Calculations on a 5-layer stack of WS2 in AbA CaC AbA BcB CaC stacking (stacking notation starts at the bottom, capitals mark anions) with rev-vdW-DF2 (remark: not checked against measurements) yield a valence band maximum with respect to the top-surface vacuum level of -5.453 eV and a conduction band minimum relative to the top vacuum level of -4.399 eV.

Calculations on monolayer In$_2$Se$_3$ with the α-In$_2$Se$_3$-type structure (relaxed from a polar start, fourfold metal below and sixfold above) with r2SCAN+rVV10 (remark: not checked against measurements; another form is lower than the polar one) yield a valence band maximum at 0.30 of the way from Γ to M relative to the upper vacuum level of -6.708 eV and a CBM at Γ vs. vacuum (top surface) of -5.505 eV.

With rev-vdW-DF2, we obtain for a van der Waals stack of 4 WSe$_2$ monolayers arranged as AbA/BcB/CbC/BaB (stacking notation starts at the bottom, capitals mark anions) (remark: not checked against measurements) a valence band maximum with respect to the top-surface vacuum level of -5.156 eV and a conduction band minimum relative to the top vacuum level of -4.074 eV.

With optB86b-vdW, we obtain for an antiparallel bilayer of MoSe2 on WSe2 in AbA BaB stacking (sites lettered from the bottom, anions in capitals, strained to a common lattice) (remark: not checked against measurements) a valence band maximum with respect to the top-surface vacuum level of -5.280 eV and a conduction band minimum relative to the top vacuum level of -4.044 eV.

Calculations on a 5-layer stack of BN in Ab Ca Bc Cb Ba stacking (stacking notation starts at the bottom, capitals mark anions) with rev-vdW-DF2 (remark: not checked against measurements) yield a valence band maximum with respect to the top-surface vacuum level of -5.924 eV and a conduction band minimum relative to the top vacuum level of -1.733 eV.

Calculations on monolayer H-MoTe2 on a polar monolayer of CuInP2S6 (√3×√3 on 1×1 cells, rotated by 30°, the polar layer strained to fit, the polar layer's dipole towards H-MoTe2, which lies on its side with the Cu) with optB86b-vdW (remark: not checked against measurements) yield a valence band maximum with respect to the top-surface vacuum level of -5.044 eV and a conduction band minimum relative to the top vacuum level of -4.079 eV.

With HSE06 on r2SCAN+rVV10 geometries, we obtain for a parallel bilayer of CdI2-type CaCl2 on InSe in AbbA BcA stacking (sites lettered from the bottom, anions in capitals, strained to a common lattice) (remark: not checked against measurements) a valence band edge E$_v$ relative to the upper vacuum level (at fractional position 0.22 along the line from Γ to K) of -6.346 eV, a VBM weight on layer 1 from the bottom of 98 %, a VBM weight on layer 2 from the bottom of 2 %, a CBM at Γ vs. vacuum (top surface) of -4.010 eV, a CBM weight on layer 1 from the bottom of 98 % and a CBM weight on layer 2 from the bottom of 2 %.

With rev-vdW-DF2, we obtain for a parallel bilayer of InSe in AbbA BccB stacking (at -4% biaxial strain, sites lettered from the bottom, anions in capitals) (remark: not checked against measurements) a valence band maximum with respect to the top-surface vacuum level of -6.061 eV and a conduction band minimum relative to the top vacuum level of -4.501 eV.

With optB86b-vdW, we obtain for 1L-HfSe$_2$ on polar 1L-CuInP$_2$Se$_6$ ((√3×√3)R30° on (1×1), polar layer strained to fit, with HfSe$_2$ on its Cu-free face and its dipole pointing away from that face) (remark: not checked against measurements) a valence band maximum with respect to the top-surface vacuum level of -5.636 eV and a conduction band minimum relative to the top vacuum level of -5.152 eV.

Calculations on the MoSSe-on-MoSe$_2$ bilayer in metal-over-metal AbA CbC stacking (Se-Mo-S, Se facing MoSe$_2$) (stacking listed bottom to top, anions in uppercase, layers strained to a common in-plane lattice constant) with LDA (remark: not checked against measurements) yield a valence band maximum with respect to the top-surface vacuum level of -6.095 eV and a conduction band minimum relative to the top vacuum level of -4.828 eV.

With r2SCAN+rVV10, we obtain for 1L-WS$_2$ on polar 1L-CuGaP$_2$Se$_6$ (WS$_2$ (2×2) on the copper side of the polar monolayer (1×1), the latter strained to match and polarized toward the interface) (remark: not checked against measurements) a valence band maximum relative to the vacuum above (at Γ in the supercell's folded zone) of -5.727 eV, a VBM weight on layer 1 from the bottom of 100 %, a VBM weight on layer 2 from the bottom of 0.00 %, an E$_C$(supercell Γ) − E$_{vac}$(top) of -4.421 eV, a CBM weight on layer 1 from the bottom of 95 % and a CBM weight on layer 2 from the bottom of 5 %.

With optB86b-vdW, we obtain for an AbC BcA-stacked parallel HfS$_2$ bilayer (stacking notation starts at the bottom, capitals mark anions) (remark: not checked against measurements) a valence band maximum with respect to the top-surface vacuum level of -6.447 eV and a conduction band minimum relative to the top vacuum level of -5.411 eV.

Calculations on a bilayer of WSSe (S-W-Se from the bottom) in AbA BcB stacking (stacking notation starts at the bottom, capitals mark anions) with rev-vdW-DF2 (remark: not checked against measurements) yield a valence band maximum with respect to the top-surface vacuum level of -4.616 eV and a conduction band minimum relative to the top vacuum level of -3.535 eV.

With LDA, we obtain for a 5-layer stack of MoS2 in AbA BcB CaC AcA CaC stacking (stacking notation starts at the bottom, capitals mark anions) (remark: not checked against measurements) a valence band maximum with respect to the top-surface vacuum level of -5.457 eV and a conduction band minimum relative to the top vacuum level of -4.657 eV.

Calculations on antiparallel bilayer ZrSe$_2$ with AbC AcB stacking (anion sites in capitals, lowest plane first, at a biaxial strain of +2%) with r2SCAN+rVV10 (remark: not checked against measurements) yield an energy of the valence band top at the Gamma point measured from the vacuum level above of -6.109 eV, a VBM weight on layer 1 from the bottom of 71 %, a VBM weight on layer 2 from the bottom of 29 %, a conduction band minimum at M relative to the top vacuum level of -5.103 eV, a CBM weight on layer 1 from the bottom of 6 % and a CBM weight on layer 2 from the bottom of 94 %.

Calculations on an AbC BaC-stacked antiparallel heterobilayer of SnSe$_2$ on HfSe$_2$ (stacking listed bottom to top, anions in uppercase, layers strained to a common in-plane lattice constant) with r2SCAN+rVV10 (remark: not checked against measurements) yield an energy of the valence band top at the Gamma point measured from the vacuum level above of -6.043 eV, a VBM weight on layer 1 from the bottom of 98 %, a VBM weight on layer 2 from the bottom of 2 %, a conduction band minimum at M relative to the top vacuum level of -5.220 eV, a CBM weight on layer 1 from the bottom of 23 % and a CBM weight on layer 2 from the bottom of 77 %.

With rev-vdW-DF2, we obtain for a parallel bilayer of PtSe2 in AbC BcA stacking (sites lettered from the bottom, anions in capitals) (remark: not checked against measurements) a valence band maximum with respect to the top-surface vacuum level of -5.430 eV and a conduction band minimum relative to the top vacuum level of -4.763 eV.

With rev-vdW-DF2, we obtain for an antiparallel bilayer of GaSe in AbbA BaaB stacking (sites lettered from the bottom, anions in capitals) (remark: not checked against measurements) a valence band maximum with respect to the top-surface vacuum level of -5.685 eV and a conduction band minimum relative to the top vacuum level of -4.295 eV.

Calculations on the Ga$_2$S$_3$ analogue of monolayer α-In$_2$Se$_3$ (relaxed from a polar start, fourfold metal below and sixfold above) with HSE06 on r2SCAN+rVV10 geometries (remark: not checked against measurements) yield a valence band maximum at 0.31 of the way from Γ to M relative to the upper vacuum level of -7.505 eV and a conduction band minimum at M relative to the top vacuum level of -4.750 eV.

With r2SCAN+rVV10, we obtain for a parallel bilayer of SnS2 on GaSe in AbbA BcA stacking (sites lettered from the bottom, anions in capitals, strained to a common lattice) (remark: not checked against measurements) a valence band edge E$_v$ relative to the upper vacuum level (at fractional position 0.24 along the line from Γ to K) of -6.132 eV, a VBM weight on layer 1 from the bottom of 93 %, a VBM weight on layer 2 from the bottom of 7 %, a conduction band minimum at M relative to the top vacuum level of -5.245 eV, a CBM weight on layer 1 from the bottom of 3 % and a CBM weight on layer 2 from the bottom of 97 %.

With LDA, we obtain for a parallel bilayer of GaSe-type AlTe on InSe in AbbA BccB stacking (stacking listed bottom to top, anions in uppercase, layers strained to a common in-plane lattice constant) (remark: not checked against measurements) a valence band maximum with respect to the top-surface vacuum level of -5.362 eV and a conduction band minimum relative to the top vacuum level of -4.276 eV.

With PBEsol, we obtain for single-layer GeS with the SnS-type structure (uniaxial strain ε = -2% (armchair), other in-plane axis fixed, optimized from a polar initial guess) (remark: not checked against measurements) a valence band maximum with respect to the top-surface vacuum level of -4.469 eV and a conduction band minimum relative to the top vacuum level of -3.304 eV.

With optB86b-vdW, we obtain for a 4-layer stack of H-MoTe2 in AbA CaC AcA CbC stacking (stacking notation starts at the bottom, capitals mark anions) (remark: not checked against measurements) a valence band maximum with respect to the top-surface vacuum level of -5.004 eV and a conduction band minimum relative to the top vacuum level of -4.158 eV.

Calculations on a stack of α-In2Se3-type In2S3 (fourfold side up), α-In2Se3-type In2S3 (fourfold side up) and α-In2Se3-type In2S3 (fourfold side down) (bottom to top) in AcBbA BaCcB CaAbC stacking (stacking notation starts at the bottom, capitals mark anions) with rev-vdW-DF2 (remark: not checked against measurements; rough, as the gap is nearly or fully closed) yield a valence band maximum with respect to the top-surface vacuum level of -6.176 eV and a conduction band minimum relative to the top vacuum level of -6.223 eV.

With optB86b-vdW, we obtain for 1L-MoS$_2$ on polar 1L-CuBiP$_2$S$_6$ (MoS$_2$ (2×2) on the copper side of the polar monolayer (1×1), the latter strained to match and polarized toward the interface) (remark: not checked against measurements) a valence band maximum with respect to the top-surface vacuum level of -6.033 eV and a conduction band minimum relative to the top vacuum level of -4.354 eV.

With r²SCAN, we obtain for a CuInP$_2$S$_6$ monolayer (CuInP$_2$S$_6$-type) (-1% in-plane biaxial strain, relaxation started from the polar phase, upward polarization) (remark: not checked against measurements) a valence band maximum with respect to the top-surface vacuum level of -5.946 eV and a conduction band minimum relative to the top vacuum level of -3.808 eV.

With rev-vdW-DF2, we obtain for MoSe$_2$ (3 layers, stacking AbA/BaB/AbA) (stacking notation starts at the bottom, capitals mark anions) (remark: not checked against measurements) a valence band maximum with respect to the top-surface vacuum level of -5.282 eV and a conduction band minimum relative to the top vacuum level of -4.281 eV.

Calculations on a single-layer SnS sheet with the SnS-type lattice (uniaxial strain ε = -2% (armchair), other in-plane axis fixed, optimized from a polar initial guess) with PBEsol (remark: not checked against measurements; it has no polar well) yield a valence band maximum with respect to the top-surface vacuum level of -4.386 eV and a conduction band minimum relative to the top vacuum level of -3.179 eV.

With r2SCAN+rVV10, we obtain for a bilayer of WSSe (Se-W-S from the bottom) on MoSSe (Se-Mo-S from the bottom) in AbA BcB stacking (stacking listed bottom to top, anions in uppercase, layers strained to a common in-plane lattice constant) (remark: not checked against measurements) an energy of the valence band top at the Gamma point measured from the vacuum level above of -5.926 eV, a VBM weight on layer 1 from the bottom of 13 %, a VBM weight on layer 2 from the bottom of 87 %, a conduction band minimum at K relative to the top vacuum level of -5.228 eV, a CBM weight on layer 1 from the bottom of 100 % and a CBM weight on layer 2 from the bottom of 0.00 %.

Calculations on single-layer SnSe with the SnS-type structure (+4% in-plane biaxial strain, relaxed starting from a polar phase) with r2SCAN+rVV10 (remark: not checked against measurements) yield a valence band maximum relative to the vacuum above (at 0.76 of the way from Γ to X) of -5.071 eV and a conduction band minimum relative to the vacuum above (at 0.80 of the way from Γ to X) of -3.414 eV.

Calculations on 1L ZrS$_2$ on 1L GaSe in parallel orientation with AbbA BcA registry (stacking listed bottom to top, anions in uppercase, layers strained to a common in-plane lattice constant) with r2SCAN+rVV10 (remark: not checked against measurements) yield a valence band edge E$_v$ relative to the upper vacuum level (at fractional position 0.17 along the line from Γ to K) of -6.073 eV, a VBM weight on layer 1 from the bottom of 90 %, a VBM weight on layer 2 from the bottom of 10 %, a conduction band minimum at M relative to the top vacuum level of -5.246 eV, a CBM weight on layer 1 from the bottom of 1 % and a CBM weight on layer 2 from the bottom of 99 %.

Calculations on a stack of α-In2Se3-type Ga2Se3 (fourfold side up), α-In2Se3-type Ga2Se3 (fourfold side down) and α-In2Se3-type Ga2Se3 (fourfold side up) (bottom to top) in AcBbA BcCaB CbAaC stacking (sites lettered from the bottom, anions in capitals) with HSE06 on r2SCAN+rVV10 geometries (remark: not checked against measurements) yield a valence band maximum at 0.32 of the way from Γ to M relative to the upper vacuum level of -5.248 eV, a VBM weight on layer 1 from the bottom of 0.00 %, a VBM weight on layer 2 from the bottom of 64 %, a VBM weight on layer 3 from the bottom of 35 %, a CBM at Γ vs. vacuum (top surface) of -3.645 eV and a CBM weight on layer 1 from the bottom of 36 %.